{"formula": "hexagonal Mg3AuAl3Si2", "sg": "No. 189", "xc": "DFT-r2SCAN", "perceptual lightness L*": 81, "color coordinate a*": 6, "b* (CIELAB color)": -1, "CIELAB chroma C*": 6}
{"formula": "orthorhombic C8H8HgN4S2", "sg": "No. 43", "xc": "r²SCAN+rVV10", "average net Bader charge per Hg atom [e]": 0.83, "average net Bader charge per C atom [e]": 0.42, "average net Bader charge per N atom [e]": -1.31, "average net Bader charge per H atom [e]": 0.06, "average net Bader charge per S atom [e]": 0.26}
{"formula": "Mn5Ru", "sg": "C2/m", "xc": "DFT-r2SCAN", "electron occupation of the 3d subshell per manganese atom": 5.6, "occupied Mn 3d band center relative to the Fermi level [eV]": -3.34, "electron occupation of the 4d subshell per ruthenium atom": 7.7, "occupied Ru 4d band center relative to the Fermi level [eV]": -2.41}
{"formula": "NaAcI4", "sg": "C2/m", "xc": "r²SCAN+rVV10 shifted to the HSE06 gap", "lowest photon energy with direct absorption coefficient α_dir ≥ 1 μm⁻¹ [eV]": 4.50, "calculated onset–gap separation (E_onset − E_gap) [eV]": 1.06, "lowest photon energy with direct absorption coefficient α_dir ≥ 10 μm⁻¹ [eV]": 4.71, "linear absorption coefficient (direct transitions, 589 nm) [per μm]": 0.00, "ideal solar conversion efficiency of a 0.5 micron thick PV cell without phonon-assisted absorption [%]": 0.0}
{"formula": "rhombohedral LaAgSeS", "sg": "No. 166", "xc": "r²SCAN+rVV10", "closest Ag–Se contact distance [Å]": 2.71, "closest La–S contact distance [Å]": 2.79}
{"formula": "rhombohedral BiFeSc2O6", "sg": "No. 146", "xc": "r²SCAN+U", "linear pressure coefficient of Eg [meV/GPa]": -0.1, "calculated ∂Eg/∂(ln V) [eV]": 0.01, "calculated V(∂Eg^dir/∂V) [eV]": -0.12, "volume scaling exponent of the magnetic moment": 0.03, "bulk modulus (K) [GPa]": 165}
{"formula": "tetragonal Sc8Ti", "sg": "No. 139", "xc": "DFT-r2SCAN", "width of the hyperbolic region [eV]": 0.00, "mean imaginary dielectric constant ε₂ due to interband transitions at wavelengths of 800 to 2500 nm": 33}
{"formula": "Sr2OIBr", "sg": "C2/m", "xc": "DFT-HSE06", "calculated smallest direct gap [eV]": 4.83, "calculated band gap including spin-orbit coupling [eV]": 4.68, "calculated direct gap Eg,dir with spin-orbit coupling included [eV]": 4.68}
{"formula": "MnFeRuGe", "sg": "F-43m", "xc": "DFT-r2SCAN", "volume scaling exponent of the magnetic moment": 1.76, "bulk modulus (K) [GPa]": 156}
{"formula": "tetragonal K2MgCoF6", "sg": "No. 123", "xc": "r²SCAN+U shifted to the HSE06 gap", "RI (long-wavelength limit)": 1.46, "high-frequency relative permittivity": 2.12, "RI at 589 nm": 1.46, "long-wavelength birefringence": 0.010, "birefringence value (Δn) at λ = 589 nm": 0.011, "constringence": 94}
{"formula": "monoclinic TaNb2C3", "sg": "No. 12", "xc": "DFT-r2SCAN", "5d-projected local density of states at the Fermi level per eV per tantalum atom": 0.35, "4d-projected local density of states at the Fermi level per eV per niobium atom": 0.51, "2p-projected local density of states at the Fermi level per eV per carbon atom": 0.14}
{"formula": "orthorhombic In4IBr3", "sg": "No. 65", "xc": "r²SCAN+rVV10", "c-axis hole mass mh,c [m0]": 0.23, "hole mass along the a-axis [m0]": 0.24, "hole effective mass along the b axis [m0]": 0.34}